crystal	symmetry	system	method	calculated gap at face [eV]
(011)-oriented C2H8Br3CuNO surface	P-1	terminated by 2 H, with 2 H and C beneath	r2SCAN+rVV10	0.94